With DFT-r2SCAN, we obtain for stannite Cu2BeSnS4 a formation energy of -0.61 eV/atom. With r2SCAN+rVV10, we obtain for 3R-NbSe2 (remark: the magnetic order is undecided) a net magnetic moment of 0.30 μB/atom. With Boltzmann equation in r2SCAN, we obtain for delafossite CuInO2 a share of the lattice thermal conductivity that is tunnelling between modes at 300 K by the Boltzmann equation in r2SCAN of 0.37 %, a ratio of the lattice thermal conductivity in r2SCAN at 300 K in the best direction to that in the worst of 1.41, a lattice thermal conductivity in r2SCAN at 300 K in the worst direction of 26.49 W/(m K), a mean width of the phonons, as a share of their frequency, in r2SCAN at 300 K of 1.1 % and a mean lattice thermal conductivity at 300 K by the Boltzmann equation in r2SCAN of 30.10 W/(m K). Calculations on ZnInPSe (R3m) with DFT-HSE06 yield a calculated least direct gap of 1.72 eV. Calculations on MgSO3 (R-3) with DFT-r2SCAN yield a calculated band gap of 5.32 eV. Calculations on the (001) surface of Nb3Cu (P4/nmm) with DFT-r2SCAN yield a work function of 4.63 eV. With DFT-HSE06, we obtain for Cu6As4S9 (P1) a calculated least direct gap of 1.07 eV and a calculated band gap with spin-orbit coupling of 1.03 eV. With DFT-HSE06, we obtain for AgZnInTe3 (Cc) a calculated band gap of 1.21 eV.